Relaxed structures from a DFT study of interstitial O near the interface of SiO2 on 4H-SiC(1-100)

They can include metastable forms and reference structures, such as a clean host or a free molecule. Learned potentials proposed many of the starting structures, and made any amorphous part.

A periodic cell (C80H4O70Si112), relaxed in HSE06:
266
Lattice="12.3112 0 0 0 10.0772 0 -0.1149 0.7693 25.09" pbc="T T T"
Si 7.737 5.089 0.109
Si 4.509 5.33 0.197
C 1.441 7.198 0.231
C 4.435 7.233 0.211
H 2.989 10.056 0.203
Si 1.47 5.311 0.32
Si 10.761 5.118 0.398
C 10.818 7 0.357
C 6.113 4.636 1.005
Si 6.089 2.723 1.131
Si 3.005 2.821 1.132
Si 9.287 7.764 1.126
Si 12.283 2.643 1.174
Si 9.188 2.673 1.248
C 0.002 4.526 1.194
C 9.179 4.506 1.166
C 3.022 4.703 1.199
Si 2.951 7.795 1.152
Si 12.28 7.761 1.207
Si 5.878 7.895 1.17
C 12.207 9.638 1.215
C 2.996 9.666 1.23
C 6.077 9.735 1.237
C 9.16 9.652 1.197
C 1.514 2.102 2.044
C 4.528 2.164 2.013
Si 1.462 0.216 2.066
Si 7.627 0.201 2.109
Si 10.699 0.185 2.114
Si 4.528 0.277 2.065
C 7.619 2.098 2.072
C 10.737 2.071 2.093
Si 6.105 5.248 2.854
Si 9.171 5.216 2.917
C 9.189 7.115 2.897
C 3.011 7.164 2.941
C 6.099 7.151 2.875
Si 12.276 5.208 2.961
Si 3.025 5.276 2.958
C 12.272 7.109 2.962
Si 1.495 2.723 3.824
Si 4.552 2.746 3.804
Si 7.634 2.725 3.827
Si 10.727 2.713 3.843
C 4.578 4.633 3.799
C 7.628 4.617 3.796
C 10.716 4.601 3.822
Si 10.723 7.738 3.83
Si 4.555 7.782 3.813
Si 7.648 7.756 3.79
C 1.472 9.653 3.842
C 4.557 9.672 3.829
C 1.5 4.611 3.855
Si 1.485 7.765 3.851
C 7.646 9.64 3.857
C 10.711 9.626 3.866
Si 3.018 0.208 4.718
Si 6.099 0.208 4.714
Si 9.182 0.196 4.739
Si 12.254 0.198 4.733
C 3.026 2.103 4.704
C 6.094 2.102 4.688
C 9.181 2.094 4.717
C 12.264 2.094 4.717
Si 1.491 5.242 5.624
Si 4.577 5.249 5.58
Si 7.645 5.243 5.579
Si 10.723 5.236 5.597
C 1.492 7.135 5.625
C 4.574 7.145 5.586
C 7.654 7.135 5.572
C 10.725 7.126 5.604
Si 3.026 2.723 6.472
Si 6.109 2.721 6.455
Si 9.192 2.719 6.489
Si 12.259 2.721 6.486
C 3.042 4.613 6.493
C 6.107 4.61 6.458
C 9.188 4.608 6.476
C 12.253 4.609 6.499
Si 3.038 7.759 6.495
Si 6.121 7.763 6.467
Si 9.19 7.757 6.484
Si 12.258 7.755 6.506
C 3.025 9.648 6.49
C 6.114 9.649 6.482
C 9.195 9.645 6.506
C 12.26 9.643 6.504
C 4.573 2.093 7.321
C 7.648 2.094 7.347
C 1.48 2.094 7.356
C 10.733 2.101 7.393
Si 1.486 10.277 7.38
Si 4.572 10.275 7.355
Si 7.655 10.278 7.37
Si 10.733 10.279 7.399
Si 6.112 5.239 8.226
C 6.136 7.13 8.235
Si 3.044 5.237 8.279
Si 9.198 5.241 8.255
Si 12.249 5.238 8.279
C 3.05 7.13 8.274
C 9.199 7.133 8.26
C 12.259 7.13 8.287
Si 1.474 2.71 9.122
Si 4.582 2.717 9.072
Si 7.653 2.719 9.113
C 1.479 4.6 9.141
C 7.646 4.607 9.085
Si 4.614 7.745 9.137
Si 7.665 7.76 9.145
C 4.586 9.628 9.118
C 7.671 9.645 9.139
Si 10.74 2.724 9.18
C 4.6 4.606 9.158
C 10.716 4.616 9.203
Si 1.5 7.755 9.151
Si 10.718 7.76 9.18
C 1.488 9.641 9.155
C 10.746 9.649 9.175
C 3.041 2.057 9.9
C 6.1 2.08 9.944
C 9.185 2.089 10.009
Si 3.049 10.238 10.003
Si 6.12 10.275 9.986
Si 9.207 10.285 10.042
C -0.025 2.108 10.102
Si -0.033 10.282 10.085
Si 7.645 5.244 10.829
Si 1.477 5.245 10.906
C 1.512 7.136 10.925
C 4.664 7.123 10.921
C 7.676 7.143 10.927
Si 4.645 5.23 10.967
Si 10.712 5.266 11.007
C 10.704 7.16 10.985
Si 3.029 2.708 11.595
Si 6.064 2.684 11.694
C 3.03 4.596 11.725
Si 9.205 2.692 11.778
C 6.206 4.557 11.837
C 9.118 4.571 11.764
Si 3.107 7.706 11.761
Si -0.036 7.772 11.8
Si 6.173 7.815 11.825
C 3.07 9.577 11.783
C 6.135 9.688 11.75
C 9.218 9.706 11.831
Si -0.018 2.76 11.918
C -0.049 4.657 11.912
Si 9.169 7.829 11.863
C -0.02 9.636 11.883
C 1.613 2.06 12.646
C 4.511 2.101 12.565
C 7.599 2.128 12.618
Si 4.589 10.29 12.635
C 10.73 2.096 12.704
Si 1.572 10.23 12.69
Si 7.645 10.34 12.66
Si 10.761 10.301 12.789
O 8.699 4.949 13.116
O 3.283 6.933 13.211
O 12.233 7.11 13.297
Si 2.992 5.343 13.428
Si 7.16 4.451 13.492
O 6.388 7.518 13.452
O 8.971 7.575 13.493
Si 0.087 5.515 13.593
H 10.658 2.489 13.727
O 2.126 2.54 13.923
O 7.313 2.842 13.854
H 4.63 9.842 14.04
Si 3.768 2.789 14.099
O 1.567 5.259 14.168
O 1.757 9.729 14.223
O 7.609 9.734 14.176
O 4.007 4.412 14.296
Si 7.662 8.108 14.326
O 10.836 9.84 14.363
O 6.659 5.13 14.827
O 11.405 5.091 14.786
O 4.226 2.085 15.451
O 2.825 7.735 15.739
Si 1.799 8.999 15.664
O 7.683 7.828 15.919
O 0.271 8.527 15.943
Si 11.217 9.407 15.883
Si 11.39 4.668 16.344
O 11.088 3.079 16.4
Si 6.153 5.158 16.354
O 5.129 6.411 16.422
O 9.996 8.655 16.593
O 11.541 0.604 16.805
Si 4.049 7.531 16.797
O 2.328 10.074 16.768
Si 4.248 2.835 16.884
O 5.535 3.781 16.926
O 4.687 9.033 17.023
O 3.009 3.854 17.058
O 0.503 4.912 17.115
O 10.185 5.426 17.076
O 7.482 5.248 17.215
Si 8.552 8.32 17.235
Si 11.757 2.034 17.435
O 0.999 2.409 17.667
Si 3.666 10.14 17.695
Si 1.592 3.911 17.805
O 4.238 1.568 17.892
Si 8.851 5.494 17.982
O 7.843 9.584 18.006
O 3.374 7.111 18.21
O 8.728 7.099 18.32
O 11.104 2.198 18.894
O 8.942 4.311 19.099
O 3.348 9.584 19.184
O 1.893 4.303 19.34
Si 3.539 8.01 19.548
Si 8.135 10.159 19.526
O 9.721 9.784 19.609
O 7.977 1.738 19.761
O 5.041 7.765 20.074
O 12.03 8.262 20.099
Si 8.629 3.203 20.271
Si 11.366 2.197 20.491
O 2.352 7.581 20.528
O 7.178 9.298 20.563
Si 10.93 9.369 20.597
Si 1.284 4.378 20.833
O 11.692 0.679 20.958
O 0.244 3.155 20.995
O 0.515 5.805 20.957
Si 0.815 7.398 20.966
O 9.973 2.767 21.071
Si 6.234 8.06 21.125
O 7.075 6.686 21.33
O 7.829 4.133 21.359
O 10.115 8.747 21.818
O 2.479 4.191 21.943
Si 7.959 5.572 22.121
O 9.481 6.218 22.209
O 0.68 7.956 22.464
O 5.449 8.335 22.511
Si 9.772 7.668 22.916
O 2.921 9.008 23.136
Si 2.748 4.553 23.497
Si 1.385 8.807 23.628
Si 4.458 8.928 23.632
O 7.494 5.316 23.663
O 8.403 8.051 23.681
O 0.734 10.311 23.696
O 4.085 5.475 23.775
O 4.952 10.489 23.764
O 10.46 0.82 23.913
O 7.613 0.869 23.915
O 1.451 5.451 23.907
O 10.925 7.965 24.035
H 10.657 5.442 24.085
Si 11.95 1.026 24.583
Si 6.136 1.114 24.597
Si 9.043 1.192 24.623
O 2.849 3.308 24.575
O 12.182 2.643 24.788
O 5.944 2.732 24.759
O 9.079 2.81 24.834
C 7.969 7.737 24.986
O 6.724 8.296 25.011

A periodic cell (C80H4O70Si112, charge -1, net moment 1 μB), relaxed in HSE06:
266
Lattice="12.3112 0 0 0 10.0772 0 -0.1149 0.7693 25.09" pbc="T T T"
Si 7.637 5.169 0.206
C 7.825 7.058 0.176
H 3.021 9.957 0.206
Si 4.521 5.168 0.317
Si 1.493 5.273 0.349
C 1.511 7.171 0.283
Si 10.75 5.128 0.381
C 10.773 7.018 0.364
C 4.541 6.947 0.633
Si 6.125 7.85 0.6
C 6.142 9.71 1.042
C 6.117 4.555 1.11
Si 12.301 2.635 1.192
Si 3.018 2.737 1.157
Si 6.142 2.708 1.197
C -0.007 4.521 1.2
C 9.16 4.529 1.158
Si 9.227 7.744 1.191
Si 12.29 7.74 1.206
C 3.04 9.601 1.243
C 9.194 9.642 1.183
C 12.235 9.618 1.224
Si 9.199 2.687 1.257
C 2.998 4.595 1.251
Si 3.028 7.728 1.25
Si 4.611 0.185 2.006
C 4.568 2.086 2.011
Si 1.497 0.168 2.075
Si 7.641 0.167 2.056
Si 10.719 0.173 2.112
C 1.524 2.051 2.063
C 7.659 2.064 2.1
C 10.753 2.068 2.102
Si 9.185 5.208 2.932
Si 6.128 5.264 2.894
C 6.161 7.121 2.888
Si 3.044 5.23 2.99
Si 12.288 5.189 2.971
C 3.026 7.115 3.02
C 9.222 7.102 2.95
C 12.29 7.089 2.97
Si 1.517 2.691 3.834
Si 4.583 2.704 3.799
Si 7.666 2.702 3.843
C 4.598 4.591 3.82
C 7.657 4.587 3.82
C 10.734 4.582 3.835
Si 4.642 7.731 3.779
Si 7.647 7.722 3.791
Si 10.747 7.721 3.845
C 4.608 9.631 3.799
C 7.666 9.616 3.828
Si 10.748 2.696 3.853
C 1.507 4.578 3.874
Si 1.503 7.733 3.876
C 1.499 9.62 3.852
C 10.738 9.61 3.867
Si 3.064 0.172 4.693
Si 6.132 0.178 4.695
Si 9.197 0.174 4.723
Si 12.28 0.176 4.733
C 3.055 2.07 4.705
C 6.122 2.073 4.696
C 9.21 2.071 4.733
C 12.286 2.071 4.728
Si 1.509 5.219 5.635
Si 4.6 5.229 5.584
Si 7.672 5.23 5.586
Si 10.744 5.221 5.605
C 4.605 7.122 5.593
C 7.689 7.119 5.598
C 10.754 7.111 5.623
C 1.507 7.111 5.65
Si -0.029 2.703 6.489
Si 3.054 2.702 6.467
Si 6.134 2.704 6.452
Si 9.218 2.704 6.493
C 3.063 4.592 6.502
C 6.132 4.591 6.468
C 9.214 4.592 6.491
C 12.272 4.591 6.513
Si -0.03 7.738 6.518
Si 3.071 7.737 6.487
Si 6.148 7.74 6.465
Si 9.214 7.741 6.491
C -0.027 9.626 6.508
C 3.058 9.627 6.48
C 6.143 9.63 6.476
C 9.218 9.63 6.501
C 4.6 2.076 7.323
Si 4.602 10.258 7.342
C 1.507 2.078 7.356
C 7.672 2.079 7.352
C 10.758 2.086 7.401
Si 1.517 10.261 7.367
Si 7.679 10.263 7.361
Si 10.755 10.266 7.39
Si 6.136 5.228 8.225
C 6.161 7.119 8.243
Si 3.067 5.225 8.278
Si 9.222 5.231 8.259
Si 12.27 5.227 8.284
C -0.03 7.119 8.302
C 3.074 7.118 8.279
C 9.226 7.124 8.274
Si 1.5 2.7 9.116
Si 4.607 2.708 9.066
Si 7.676 2.712 9.109
C 1.502 4.59 9.147
C 7.669 4.599 9.093
Si 1.526 7.746 9.15
Si 4.639 7.735 9.132
Si 7.689 7.752 9.144
C 4.611 9.619 9.112
C 7.694 9.637 9.138
Si 10.763 2.716 9.178
C 4.624 4.597 9.162
C 10.739 4.608 9.214
Si 10.742 7.752 9.185
C 1.514 9.632 9.15
C 10.768 9.641 9.173
C 3.067 2.05 9.898
C 6.123 2.074 9.946
C 9.207 2.084 10.011
Si 3.076 10.231 9.991
Si 6.143 10.269 9.977
Si 9.23 10.28 10.034
C -0.001 2.102 10.099
Si -0.009 10.275 10.072
Si 7.666 5.243 10.83
Si 1.499 5.243 10.905
C 1.534 7.133 10.93
C 4.687 7.122 10.919
C 7.699 7.142 10.931
Si 4.668 5.229 10.964
Si 10.733 5.266 11.01
C 10.727 7.159 10.994
Si 3.055 2.711 11.586
Si 6.085 2.685 11.691
C 3.054 4.596 11.724
C 6.156 9.688 11.746
Si 9.225 2.696 11.772
C 6.226 4.557 11.842
C 9.138 4.574 11.769
Si 3.13 7.704 11.755
Si -0.013 7.77 11.803
Si 6.194 7.815 11.818
C 3.093 9.577 11.777
C 9.242 9.707 11.828
Si 0.004 2.766 11.905
C -0.027 4.66 11.917
Si 9.192 7.83 11.861
C 0.001 9.636 11.873
C 1.634 2.074 12.628
C 4.532 2.102 12.568
C 7.621 2.133 12.616
Si 4.61 10.291 12.629
Si 7.667 10.346 12.647
C 10.753 2.104 12.694
Si 1.591 10.249 12.659
Si 10.786 10.312 12.775
O 8.719 4.947 13.123
O 3.312 6.927 13.201
O -0.057 7.111 13.306
Si 3.011 5.343 13.421
O 6.405 7.523 13.45
Si 7.18 4.451 13.494
O 8.992 7.582 13.493
Si 0.108 5.515 13.599
H 10.683 2.492 13.718
O 2.141 2.546 13.911
O 7.335 2.841 13.856
H 4.65 9.845 14.035
Si 3.781 2.793 14.096
O 1.591 5.264 14.172
O 7.63 9.748 14.164
O 1.76 9.804 14.205
O 4.024 4.416 14.298
Si 7.679 8.122 14.311
O 10.878 9.889 14.359
O 6.684 5.129 14.835
O 11.431 5.084 14.799
O 4.223 2.107 15.463
O 2.861 7.812 15.625
Si 1.831 9.067 15.631
O 7.696 7.863 15.905
Si 11.251 9.457 15.878
O 0.314 8.6 15.95
Si 11.38 4.704 16.368
Si 6.149 5.189 16.351
O 5.106 6.425 16.391
O 11.043 3.125 16.476
O 10.054 8.626 16.528
Si 4.027 7.558 16.728
O 2.371 10.127 16.742
O 11.498 0.646 16.84
Si 4.25 2.857 16.896
O 5.53 3.814 16.932
O 4.706 9.037 16.997
O 2.996 3.85 17.106
O 0.493 4.936 17.142
O 10.172 5.505 17.058
O 7.46 5.321 17.237
Si 8.597 8.401 17.176
Si 11.716 2.068 17.5
O 0.963 2.436 17.716
Si 3.704 10.158 17.676
Si 1.574 3.933 17.849
O 7.995 9.773 17.841
O 4.283 1.58 17.895
Si 8.842 5.598 17.973
O 3.206 7.153 18.069
O 8.716 7.206 18.299
O 11.077 2.231 18.965
O 8.949 4.448 19.116
O 3.374 9.579 19.149
O 1.863 4.342 19.381
Si 3.506 7.979 19.434
Si 8.199 10.301 19.396
O 9.754 9.863 19.605
O 8.009 1.871 19.721
O 5.066 7.586 19.712
O 7.192 9.335 20.245
Si 8.587 3.368 20.297
O 11.944 8.331 20.371
O 2.332 7.615 20.461
Si 11.3 2.289 20.572
Si 6.121 8.22 20.785
Si 10.822 9.465 20.759
Si 1.278 4.422 20.889
O 0.206 3.225 21.046
O 0.531 5.86 21.031
O 11.579 0.785 21.104
O 9.918 2.934 21.115
Si 0.839 7.452 21.067
O 7.74 4.343 21.334
O 6.829 6.92 21.465
O 5.046 9.091 21.618
O 9.842 8.967 21.925
O 2.488 4.19 21.969
Si 7.77 5.77 22.17
O 9.257 6.462 22.259
O 0.914 7.966 22.574
Si 9.499 7.881 23.045
Si 4.654 9.525 23.103
O 4.988 1.015 23.4
O 3.097 9.192 23.368
Si 2.766 4.509 23.541
O 7.37 5.482 23.718
Si 1.55 8.861 23.737
O 0.803 10.321 23.737
O 7.686 0.969 23.83
O 4.108 5.407 23.848
O 10.516 0.848 23.916
O 1.467 5.41 23.937
O 8.171 8.218 23.917
O 10.781 8.046 24.035
O 5.712 8.774 24.011
H 10.667 5.469 24.06
Si 6.195 1.293 24.462
Si 11.995 1.027 24.605
Si 9.092 1.208 24.617
O 2.849 3.243 24.592
O -0.093 2.644 24.804
O 9.135 2.824 24.847
O 6.092 2.885 24.766

A periodic cell (C80H4O70Si112, charge -1, net moment 1 μB), relaxed in HSE06:
266
Lattice="12.3112 0 0 0 10.0772 0 -0.1149 0.7693 25.09" pbc="T T T"
Si 4.545 5.243 0.128
C 4.651 7.172 0.14
Si 7.66 5.125 0.167
C 7.798 7.033 0.211
C 1.539 7.18 0.236
H 3.074 10.02 0.187
Si 1.506 5.293 0.33
C 10.777 7.017 0.348
Si 10.784 5.125 0.352
C 6.1 4.529 1.02
Si 6.152 2.627 1.073
Si 3.057 2.768 1.115
C 9.19 4.513 1.131
Si 3.104 7.743 1.125
Si 6.201 7.708 1.059
Si 0.025 2.644 1.182
Si 9.232 2.67 1.231
C 0.021 4.528 1.194
C 3.067 4.662 1.178
Si 0.008 7.748 1.169
Si 9.254 7.724 1.204
C 3.076 9.61 1.205
C 9.262 9.617 1.229
C 12.287 9.626 1.218
C 6.176 9.527 1.385
Si 4.608 0.182 2.033
C 1.571 2.073 2.044
C 4.597 2.074 1.965
Si 1.542 0.178 2.057
Si 7.718 0.165 2.085
Si 10.779 0.165 2.125
C 7.673 2.054 2.051
C 10.786 2.062 2.087
Si 3.08 5.233 2.94
Si 6.14 5.173 2.853
Si 9.214 5.186 2.912
C 0.007 7.088 2.936
C 3.09 7.12 2.916
C 6.181 7.069 2.866
Si 0.002 5.189 2.955
C 9.244 7.081 2.954
Si 1.55 2.694 3.819
Si 4.611 2.686 3.772
Si 7.684 2.68 3.813
Si 10.777 2.688 3.841
C 1.545 4.584 3.842
C 4.617 4.574 3.795
C 7.675 4.565 3.791
C 10.759 4.575 3.822
Si 1.547 7.732 3.818
Si 4.638 7.73 3.78
Si 7.697 7.711 3.807
Si 10.783 7.714 3.836
C 1.537 9.619 3.832
C 4.618 9.622 3.822
C 7.708 9.602 3.855
C 10.779 9.602 3.873
Si 0.008 0.17 4.731
Si 3.078 0.169 4.707
Si 6.157 0.167 4.702
Si 9.24 0.164 4.737
C 0.007 2.068 4.713
C 3.084 2.065 4.689
C 6.145 2.061 4.677
C 9.231 2.062 4.712
Si 1.536 5.215 5.613
Si 4.618 5.21 5.571
Si 7.686 5.208 5.574
Si 10.764 5.212 5.596
C 1.539 7.109 5.602
C 4.625 7.107 5.567
C 7.698 7.101 5.585
C 10.777 7.102 5.609
Si 6.152 2.691 6.445
Si -0.004 2.697 6.481
Si 3.076 2.695 6.461
Si 9.235 2.694 6.483
C -0.014 4.587 6.494
C 3.083 4.585 6.487
C 6.148 4.579 6.455
C 9.229 4.583 6.476
Si -0.002 7.732 6.499
Si 3.086 7.73 6.476
Si 6.161 7.732 6.463
Si 9.236 7.731 6.484
C 0.002 9.62 6.501
C 3.073 9.62 6.481
C 6.159 9.62 6.474
C 9.243 9.62 6.503
C 1.53 2.072 7.35
C 4.618 2.069 7.318
C 7.688 2.072 7.343
Si 4.616 10.251 7.348
C 10.777 2.08 7.386
Si 1.536 10.254 7.375
Si 7.698 10.255 7.362
Si 10.78 10.258 7.391
Si 6.146 5.218 8.224
C 6.167 7.111 8.23
Si -0.025 5.221 8.277
Si 3.08 5.217 8.274
Si 9.23 5.222 8.257
C -0.012 7.113 8.283
C 3.083 7.111 8.26
C 9.236 7.115 8.258
Si 1.517 2.694 9.119
Si 4.619 2.703 9.071
Si 7.684 2.707 9.111
C 1.515 4.585 9.138
C 7.677 4.593 9.092
Si 1.537 7.739 9.149
Si 4.643 7.729 9.127
Si 7.698 7.746 9.135
C 4.619 9.613 9.111
C 7.704 9.633 9.131
Si 10.777 2.711 9.174
C 4.634 4.591 9.158
C 10.749 4.603 9.203
Si 10.755 7.745 9.176
C 1.529 9.626 9.151
C 10.783 9.635 9.166
C 3.081 2.047 9.907
C 6.132 2.074 9.952
C 9.217 2.083 10.002
Si 3.086 10.227 10.005
Si 6.15 10.267 9.978
Si 9.241 10.277 10.029
C 0.012 2.095 10.089
Si 0.004 10.267 10.077
Si 7.662 5.238 10.844
Si 1.505 5.237 10.906
C 1.538 7.128 10.925
C 4.682 7.115 10.906
C 7.699 7.139 10.911
Si 4.671 5.221 10.973
Si 10.735 5.259 11.013
C 10.73 7.153 10.98
Si 3.064 2.704 11.608
Si 6.087 2.687 11.711
C 3.056 4.593 11.726
C 6.156 9.684 11.736
Si 9.226 2.698 11.772
C 9.132 4.575 11.78
Si 3.132 7.702 11.762
Si -0.014 7.76 11.809
Si 6.19 7.809 11.795
C 3.096 9.574 11.787
C 9.246 9.704 11.812
Si 0.012 2.761 11.901
C 6.226 4.558 11.862
C -0.021 4.653 11.903
Si 9.19 7.828 11.851
C 0.006 9.627 11.871
C 1.635 2.061 12.638
C 4.536 2.099 12.6
C 7.627 2.128 12.615
Si 4.616 10.286 12.643
Si 7.67 10.341 12.636
C 10.757 2.108 12.673
Si 1.589 10.233 12.687
Si 10.786 10.319 12.761
O 8.71 4.94 13.136
O 3.312 6.934 13.211
O 12.237 7.09 13.303
Si 3.008 5.347 13.431
O 6.383 7.489 13.41
O 8.969 7.574 13.47
Si 7.176 4.448 13.559
Si 0.091 5.489 13.608
H 10.692 2.49 13.7
O 2.135 2.542 13.916
O 7.34 2.825 13.858
H 4.662 9.824 14.044
Si 3.772 2.797 14.14
O 7.613 9.728 14.138
O 1.585 5.267 14.164
O 1.746 9.754 14.222
O 4.016 4.421 14.304
Si 7.643 8.1 14.285
O 10.869 9.927 14.335
O 11.412 4.994 14.76
O 6.68 5.074 14.926
O 4.159 2.148 15.536
O 2.768 7.804 15.744
Si 1.752 9.079 15.692
O 7.563 7.839 15.858
Si 11.129 9.541 15.894
O 0.208 8.699 16.009
Si 11.211 4.775 16.371
O 5.09 6.449 16.426
O 9.851 8.764 16.428
Si 6.161 5.203 16.474
O 10.778 3.225 16.581
O 11.278 0.738 16.848
O 10.032 5.726 16.847
Si 3.989 7.547 16.808
O 2.304 10.162 16.772
Si 4.137 2.883 16.991
O 5.383 3.883 17.025
O 0.353 4.943 17.136
Si 8.432 8.443 17.125
O 4.625 9.041 17.089
O 2.805 3.766 17.234
O 7.439 5.31 17.389
Si 11.393 2.135 17.6
Si 3.612 10.161 17.745
O 0.654 2.446 17.835
O 7.693 9.729 17.834
Si 1.343 3.904 17.911
O 4.197 1.579 17.966
Si 8.894 5.716 18.084
O 3.24 7.098 18.175
O 8.612 7.343 18.261
O 10.69 2.19 19.045
O 3.215 9.563 19.201
O 9.327 4.921 19.322
Si 7.881 10.076 19.424
O 1.544 4.292 19.467
Si 3.261 7.969 19.537
O 9.458 9.711 19.609
O 7.623 1.575 19.83
O 4.661 7.622 20.245
O 6.888 9.125 20.324
O 1.945 7.589 20.354
O 11.597 8.161 20.413
Si 10.907 2.158 20.646
Si 10.552 9.369 20.739
Si 0.924 4.309 20.957
Si 6.022 7.951 21.04
O 11.407 10.72 21.012
Si 7.895 2.563 21.136
O 12.077 3.183 21.135
Si 0.532 7.364 21.087
O 0.282 5.775 21.199
O 6.851 6.593 21.265
O 9.489 2.35 21.433
O 7.694 4.161 21.39
O 2.203 4.032 21.989
O 9.581 8.994 21.975
O 6.708 2.01 22.145
Si 7.811 5.597 22.102
O 9.224 6.412 22.319
O 5.517 8.374 22.513
O 0.705 7.971 22.567
Si 9.343 7.857 23.057
O 3.024 9.07 23.173
Si 2.663 4.467 23.478
Si 6.399 1.494 23.632
Si 4.575 8.993 23.631
O 4.036 5.372 23.722
O 7.376 5.424 23.7
Si 1.488 8.831 23.652
O 0.858 10.341 23.726
O 5.154 10.527 23.795
O 10.586 0.825 23.946
O 1.427 5.417 23.932
O 7.988 8.177 23.928
O 7.794 0.742 23.979
H 10.724 5.467 24.035
O 10.633 8.075 24.031
Si 12.06 1.041 24.6
O 2.843 3.238 24.568
Si 9.177 1.152 24.668
O 6.093 2.716 24.671
O -0.049 2.659 24.796
O 9.145 2.78 24.83
